According to r²SCAN, tetragonal Ga5RuO4 (gallium ruthenium oxide) [P4/mmm, no. 123] has a magnetic moment per atom of 0.00 μB per atom.